Computed values

r2SCAN ΔSCF on r2SCAN+rVV10 geometries predicts that a Si atom (bonded to N and 3 C; Si-N 1.75 Å, Si-C 1.86 to 1.88 Å) of intact adsorbed SiMe3(NHSiMe3) on clean (001)-oriented monoclinic HfO2 surface (coverage 0.95 × 10¹⁴ cm⁻²) (remark: its lab check passed, but had no case like this; the surface is metastable, as it has a lower form; at best metastable, as a reacted form is lower; a bond of the surface opens) has a core-level Si 2p3/2 binding energy (from the vacuum level of the adsorbate-free surface, calibrated to one measured line) of 105.83 eV.